DFT results

DFT (r2SCAN) gives CuIn5S8 (space group #5) a field gradient Vzz (Cu) of 0.91 ×10²¹ V/m², a field gradient's asymmetry (Cu) of 0.47, a quadrupole coupling size (Cu) of 4.86 MHz and a highest NQR line (Cu) of 2.52 MHz.
hybrid DFT (HSE06) gives low-temperature argyrodite AsILi6S5 a calculated band gap of 2.46 eV.